DFT results

crystal  space group  system  functional  remark  γ_surf [J/m^2]  expt.
RbY2TlS4  P-6m2  (11-20) surface, 4.0 Å film  r2SCAN+SOC  doubtful: it includes the strain energy of another functional's geometry  0.5  -
T-yttrium niobate  -  (001)-oriented surface, 8.2 Å slab  DFT (LDA)  doubtful: it includes the strain energy of another functional's geometry  1.1  -
TiSe2  Fd-3m  (001) surface, 10.0 Å film  HISS  doubtful: it includes the strain energy of another functional's geometry  0.4  -
zinc telluride  P6_422  (11-20)-oriented surface, 11.4 Å slab  mBEEF  doubtful: it includes the strain energy of another functional's geometry  0.3  ZnTe (F-43m): surface energy = 0.56 J/m² ((110) face, fracture energy, fracture experiments)
CaRh2GaSi  P4/nmm  (100)-oriented surface, 4.1 Å slab  DFT (r2SCAN)  -  1.4  -
YInSn  P3m1  (11-20)-oriented surface, 6.9 Å slab  MACE-MPA-0 (machine-learned potential)  -  0.6  -
Nb2CuSi2  Immm  (100)-oriented surface, 3.7 Å slab  DFT-PBEsol  -  2.5  -
TaW3  Immm  (010)-oriented surface, 4.5 Å slab  DFT (LDA)  doubtful: it includes the strain energy of another functional's geometry  3.6  -